Computed values

formula	symmetry	system	theory	remark	result
Ag2Mo3Pt2W	Pm	Ag-site Mg (MgAg) (next to 2 Ag, 6 Mo and 4 Pt), 12.5% Mg doping	rev-vdW-DF2	-	density of states within about 0.4 eV of the Fermi level 0.790 states/eV per atom
D022 titanium trialuminide	I4/mmm	Ti-site Nb (NbTi), site fraction 1/9	DFT-PBEsol	-	density of states within about 0.4 eV of the Fermi level 0.412 states/eV per atom
FeMnO3	R3c	-	LAK	not the ground state	density of states within about 0.4 eV of the Fermi level 0.509 states/eV per atom; spin polarisation near the Fermi level -31.32 %; largest spin moment on one atom 4.124 μB
MoSe2TaTe2	P3m1	-	rev-vdW-DF2	-	density of states within about 0.4 eV of the Fermi level 0.448 states/eV per atom
Hf2NbO8W	Pm	-	r2SCAN+rVV10	-	density of states within about 0.4 eV of the Fermi level 0.360 states/eV per atom
GaN2Sc	P4/mmm	-	DFT-PBE	doubtful	density of states within about 0.4 eV of the Fermi level 0.038 states/eV per atom
H3InMn	R3m	Mn-site Fe (FeMn), 25% Fe doping	DFT-PBE	-	density of states within about 0.4 eV of the Fermi level 0.331 states/eV per atom; spin polarisation near the Fermi level -13.03 %; net spin moment of the cell 4.189 μB; largest spin moment on one atom 1.091 μB
half-Heusler BiCuMg	-	-	rSCAN	-	density of states within about 0.4 eV of the Fermi level 0.150 states/eV per atom
C3Hf2NTi2	R-3m	Ti-site Mn (MnTi), site fraction 1/8	DFT-PBE	-	density of states within about 0.4 eV of the Fermi level 0.180 states/eV per atom; spin polarisation near the Fermi level -11.03 %; net spin moment of the cell 2.024 μB; largest spin moment on one atom 2.174 μB
orthorhombic palladium disulfide	Pbca	-	DFT-PBE	-	density of states within about 0.4 eV of the Fermi level 0.114 states/eV per atom
Al3Pt2	P-3m1	neutral Pt antisite on the Al site (PtAl) (6-fold site), (0001)-oriented, in-plane biaxial strain of -0.8%, supercell size 45 atoms	DFT-PBEsol	-	density of states within about 0.4 eV of the Fermi level 0.232 states/eV per atom
Si2CGe	R3m	P substituting for C, 1 in 7	DFT-PBE	-	density of states within about 0.4 eV of the Fermi level 0.208 states/eV per atom
PdSi4TiZr2	Pm	Si-site Ge (GeSi) (next to 2 Pd, 5 Si, 2 Ti and 3 Zr), 25% Ge doping	DFT (LDA)	-	density of states within about 0.4 eV of the Fermi level 0.458 states/eV per atom
Ge3Sn2	Cm	Ge-site Sb (SbGe) (site 5 of 6), 16.7% Sb doping	DFT-PBEsol	doubtful	density of states within about 0.4 eV of the Fermi level 0.288 states/eV per atom
AuCd2SbTe5	P3m1	-	DFT (LDA)	-	density of states within about 0.4 eV of the Fermi level 0.438 states/eV per atom
TaNbC2	P-3m1	-	DFT-PBE	-	density of states within about 0.4 eV of the Fermi level 0.337 states/eV per atom